Simulation summary

When lutetium substituting for strontium (LuSr) in SrCuAs in #109 (1 in 10) is calculated with DFT (r2SCAN), the calculated electronic gap between occupied and empty levels is 0.000 eV.
We ran rev-vdW-DF2 on Au substituting for W in hexagonal WSi2 in P6222 (1 in 9) and found that its calculated electronic gap between occupied and empty levels is 0.000 eV.
We ran DD-PBE0 on selenium substituting for bromine (SeBr) in SnZrBr₆ in #148 (1 in 24) and found that its calculated electronic gap between occupied and empty levels is 1.412 eV, its total spin magnetic moment of the cell is 1 μB and its largest on-site spin moment is 0.344 μB.
We ran hybrid DFT (HSE06) on In₂Ga₅P₃Sb₄ in #8 and found that its calculated electronic gap between occupied and empty levels is 0.185 eV.
When magnesium substituting for tungsten (MgW) in scheelite-type BaWO₄ in #88 (12.5% Mg) is calculated with HISS, the calculated electronic gap between occupied and empty levels is 4.372 eV, the total spin magnetic moment of the cell is 4 μB and the largest on-site spin moment is 0.838 μB.
We ran WC on iodine substituting for tellurium (ITe) (site 1 of 3) in ordered HgSe₀.₅Te₀.₅ in #156 (1 in 9) and found that its calculated electronic gap between occupied and empty levels is 0.000 eV.
We ran hybrid DFT (HSE06) on Cd2Zn2S3Te in P3m1 and found that its calculated electronic gap between occupied and empty levels is 0.439 eV.
When indium substituting for tin (InSn) in TiSnTe₄ in #82 (1 in 5) is calculated with DFT (PBEsol), the calculated electronic gap between occupied and empty levels is 0.000 eV.
When a neutral As interstitial in InGa3Al2As6 in P1 (24-atom cell) is calculated with DFT (PBEsol), the calculated electronic gap between occupied and empty levels is 0.000 eV.
When titanium substituting for gallium (TiGa) in 2H β-GaSe (1 in 16) is calculated with HSE06+D3(BJ), the calculated electronic gap between occupied and empty levels is 0.000 eV, the total spin magnetic moment of the cell is 1 μB and the largest on-site spin moment is 0.840 μB.
We ran DFT (PBEsol) on N substituting for S (4-fold site) in MgTa2S4 in Imm2 (1 in 20) and found that its calculated electronic gap between occupied and empty levels is 0.000 eV.
When neutral antisite zinc on the silicon sublattice (ZnSi) in Ag₂ZnSiTe₄ in #121 (32-atom cell) is calculated with DFT (LDA), the calculated electronic gap between occupied and empty levels is 0.000 eV.
When neutral antisite gallium on the arsenic sublattice (GaAs) in Ga₄NP₂As in #115 (32-atom cell) is calculated with PBEsol+D3(BJ) (remark: doubtful: the moment doesn't fit the electron count, so bands are partly filled on this k-mesh), the calculated electronic gap between occupied and empty levels is 0.000 eV.
We ran hybrid DFT (HSE06) on cesium substituting for barium (CsBa) in BaMgLa₂O₅ in #71 (1 in 5) (remark: doubtful: the run may have ended in a false, metastable or unconverged electronic or spin state) and found that its calculated electronic gap between occupied and empty levels is 0.000 eV.
We ran PBEsol+SOC on Rh substituting for Mg in MgC2 in P42/mnm (1 in 16) and found that its calculated electronic gap between occupied and empty levels is 0.728 eV.
When tin substituting for silicon (SnSi) in beta-MoSi₂ in #180 (5.56% Sn) is calculated with DFT (PBEsol), the calculated electronic gap between occupied and empty levels is 0.000 eV.
When antimony substituting for zirconium (SbZr) in ZrS₂ in #186 (1 in 8) is calculated with M11, the calculated electronic gap between occupied and empty levels is 0.000 eV.
When molybdenum substituting for platinum (MoPt) in cooperite (PtS) (12.5% Mo) is calculated with DFT (PBEsol) (remark: doubtful: the moment doesn't fit the electron count, so bands are partly filled on this k-mesh), the calculated electronic gap between occupied and empty levels is 0.000 eV.
We ran hybrid DFT (HSE06) on a neutral vacant copper site (VCu) in Li₂Cu₂TeO₆ in #12 (33-atom cell) (remark: doubtful: the step to a band edge, which was taken from another method's bands, may not hold here) and found that its calculated electronic gap between occupied and empty levels is 0.000 eV.
We ran hybrid DFT (HSE06) on chromium substituting for germanium (CrGe) in α-GeTe in #160 (12.5% Cr) and found that its calculated electronic gap between occupied and empty levels is 0.000 eV, its total spin magnetic moment of the cell is 4 μB and its largest on-site spin moment is 4.056 μB.
When antimony substituting for selenium (SbSe) (site 8 of 8) in ordered In₀.₆₂₅Ga₀.₃₇₅Se in #6 (1 in 16) is calculated with vdW-DF2, the calculated electronic gap between occupied and empty levels is 0.000 eV.
We ran HISS on Zr substituting for Y in YInGeS4 in P21 (1 in 4) and found that its calculated electronic gap between occupied and empty levels is 1.357 eV, its total spin magnetic moment of the cell is 1 μB and its largest on-site spin moment is 0.606 μB.
When I substituting for Se in Hg4SeTe3 in P-4m2 (1 in 4) is calculated with r2SCAN+D3(BJ), the calculated electronic gap between occupied and empty levels is 0.000 eV.
When neutral antisite germanium on the phosphorus sublattice (GeP) in IrGeP in #31 (24-atom cell) is calculated with hybrid DFT (HSE06), the calculated electronic gap between occupied and empty levels is 0.000 eV.